crystal	space group	system	method	remark	result
Ca₂SnO₄(010) surface	Pbam	-	the study of adsorption in HSE06 (starting from r2SCAN's structures)	-	H adsorption energy (HSE06) 0.10 eV
Tm₃Cu₄Ge₄(121) surface	Immm	-	the study of adsorption in HSE06 (starting from r2SCAN's structures)	-	H adsorption energy (HSE06) -0.438 eV; CO adsorption energy (HSE06) -0.59 eV; ΔE_ads(H) − ΔE_ads(CO) (HSE06) 0.16 eV
Os₂B₃(101̄0) surface	P6₃/mmc	-	the study of adsorption in HSE06 (starting from r2SCAN's structures)	-	H adsorption energy (HSE06) -0.825 eV; CO adsorption energy (HSE06) -2.52 eV; ΔE_ads(H) − ΔE_ads(CO) (HSE06) 1.69 eV
ReSbO6	R-3	(01-12) surface	the study of adsorption in HSE06 (starting from r2SCAN's structures)	-	H adsorption energy (HSE06) -0.95 eV
LaSbS₃(001) surface	Pnma	slab: large	the study of adsorption in HSE06 (starting from r2SCAN+rVV10's structures)	-	H adsorption energy (HSE06) 0.68 eV
InAsTe₃(001) surface	P2₁/m	-	the study of adsorption in HSE06 (starting from r2SCAN's structures)	at this coverage	H adsorption energy (HSE06) 0.77 eV
Ag₂InGaTe₄(110) surface	I4̄	-	the study of adsorption in HSE06 (starting from r2SCAN's structures)	-	H adsorption energy (HSE06) 0.08 eV
β-Pt₂Si(112̄1) surface	-	-	the study of adsorption in HSE06 (starting from r2SCAN's structures)	-	H adsorption energy (HSE06) -0.71 eV
CuBC₄N₄(110) surface	P4̄3m	-	the study of adsorption in HSE06 (starting from r2SCAN's structures)	-	H adsorption energy (HSE06) 0.89 eV
NbSeBr₃(110) surface	P2/c	slab: large	the study of adsorption in HSE06 (starting from r2SCAN+rVV10's structures)	-	H adsorption energy (HSE06) 1.14 eV
Ti₆GaGe(0001) surface	P6̄m2	-	the study of adsorption in HSE06 (starting from r2SCAN's structures)	on one of two sides that nearly tie	H adsorption energy (HSE06) -1.50 eV; S adsorption energy (HSE06) -3.48 eV; difference in adsorption energies (H minus S) at the HSE06 level 1.98 eV
Rh₃Ir(111) surface	Pm3̄m	-	the study of adsorption in HSE06 (starting from r2SCAN's structures)	-	H adsorption energy (HSE06) -0.727 eV